ZrSiP2N6 in C2/c
functional: r²SCAN
elastic shear modulus: 176.2 GPa
modulus of elasticity: 427 GPa

TlBSe3 in Cc, No. 9
functional: r2SCAN+rVV10
elastic shear modulus: 13 GPa
modulus of elasticity: 34 GPa

Pd5Tl in P-62m, No. 189
functional: r²SCAN
elastic shear modulus: 42 GPa
modulus of elasticity: 117 GPa

Te4O11F2 in C2/c, No. 15
functional: r²SCAN
elastic shear modulus: 54 GPa
modulus of elasticity: 124 GPa

KCaBi in P4/nmm
functional: r2SCAN+rVV10
elastic shear modulus: 10 GPa
modulus of elasticity: 25 GPa

Ti5ON4 in I4/m, No. 87
functional: PBE
elastic shear modulus: 164 GPa
modulus of elasticity: 407 GPa

CrFeB3 in Cmcm, No. 63
functional: r²SCAN
elastic shear modulus: 195 GPa
modulus of elasticity: 463 GPa

Sc2FeSi2 in C2/m, No. 12, spin-restricted
functional: r²SCAN
elastic shear modulus: 83.2 GPa
modulus of elasticity: 205 GPa

CePa2O7 in R-3m, No. 166
functional: r2SCAN+U
elastic shear modulus: 70.5 GPa
modulus of elasticity: 190 GPa

Na2WS4 in P-421c, No. 114
functional: PBE
elastic shear modulus: 5.3 GPa
modulus of elasticity: 14 GPa

AgInSe2 in Pna21
functional: r2SCAN+rVV10
elastic shear modulus: 12 GPa
modulus of elasticity: 34 GPa

Rb2NaAu3Bi2 in R-3m
functional: r2SCAN+rVV10
elastic shear modulus: 11.4 GPa
modulus of elasticity: 29.5 GPa

RhPtGe in Pnma, No. 62
functional: r²SCAN
elastic shear modulus: 56 GPa
modulus of elasticity: 155 GPa

La2GeAs in I41/amd, No. 141
functional: r²SCAN
elastic shear modulus: 27 GPa
modulus of elasticity: 72 GPa

LaIr2AlSi in I4mm
functional: PBE
elastic shear modulus: 81.2 GPa
modulus of elasticity: 203 GPa

BaO in R3m
functional: r²SCAN
elastic shear modulus: 23 GPa
modulus of elasticity: 64 GPa
observed: BaO (rock salt, Fm-3m): shear modulus = 36.7 GPa (280 K, adiabatic, Hill average of single-crystal constants, ultrasonic pulse)